{"compound": "AgTlNa2F6", "space_group": "R3", "method": "r²SCAN", "electronic contribution to the dielectric constant from r2SCAN": 2.62}
{"compound": "CsSbAsF7", "space_group": "P-1", "method": "r²SCAN", "density ρ [g/cc]": 3.96, "formation energy with respect to competing phases [meV/atom]": 28, "energy of cohesion [eV per atom]": 3.76}